When AlNi<sub>3</sub>Fe<sub>2</sub> (Cmcm) is calculated with r2SCAN, the heat of formation is -0.26 eV atom⁻¹.
When Al<sub>3</sub>O<sub>5</sub>H (P-1) is calculated with r2SCAN, the B<sub>0</sub> is 195 GPa.
We ran r2SCAN+U on MoO<sub>3</sub> (P6<sub>3</sub>/m) and found that its magnetic moment per atom is 0.00 μB/atom.
We ran r2SCAN on the CuAl2-type NiTa<sub>2</sub>(110) surface (remark: on the first side of (110), with the saddle 0.13 eV below the gas) and found that its E<sub>a</sub>(H<sub>2</sub>(g) dissociative adsorption, r2SCAN) is 0 eV.
When the Ni<sub>4</sub>Fe<sub>2</sub>MnTiSb<sub>4</sub>(110) surface (P-42m) is calculated with r2SCAN, the specific surface energy is 1.39 J/m^2.
We ran r2SCAN on Al<sub>2</sub>Y (Cmmm) and found that its cell volume per atom is 20.8 Å3/atom.
We ran HSE06 on ScAl3N4 (Amm2) and found that its magnetic moment per atom is 0.00 μB/atom.
When Pt<sub>2</sub>YB<sub>2</sub>C (I4/mmm) is calculated with r2SCAN, the contribution of {001} to the surface area of the equilibrium crystal shape (ECS) is 8 %.
When the (100) surface of Sc5Co4Ni4Si2 (I41/a) is calculated with RPBE (remark: on the ScNi side of (100), nearest to Co and Sc), the RPBE energy barrier for dissociative chemisorption of N<sub>2</sub>(g) is 0.09 eV.
When Ga<sub>2</sub>Fe<sub>6</sub>N (Fm-3m) is calculated with r2SCAN, the magnetic moment per atom is 0.00 μB/atom.
We ran r2SCAN on Cu3Ge (P63/mmc) and found that its magnetic moment per atom is 0.00 μB/atom.
We ran r2SCAN on the (001) surface of Li5Ti10B24 (P2/m) and found that its electron work function is 2.76 eV.
When AcAs (Fm-3m) is calculated with r2SCAN, the calculated VBM–CBM gap is 0.34 eV.
We ran r2SCAN on Co<sub>4</sub>Zr<sub>3</sub>Si<sub>4</sub> (Immm) (remark: the magnetic order is undecided) and found that its magnetic moment per atom is 0.18 μB/atom.
When Al<sub>4</sub>BeP<sub>4</sub>Se (Pmn2<sub>1</sub>) (carriers: holes) is calculated with HSE06 with spin-orbit coupling where it matters, at 300 K, the hole density-of-states effective mass (HSE06) is 0.99 mₑ.
We ran r2SCAN on the (10-14) surface of Cu6Ge (R-3m) and found that its specific surface energy is 1.42 J/m^2.